DFT results

SrYO(BO₃) (space group Pnma), at T = 600 K / r²SCAN / ω at 50% κph accumulation (100 nm grains) 75 1/cm / ω at 90% κph accumulation (100 nm grains) 285 1/cm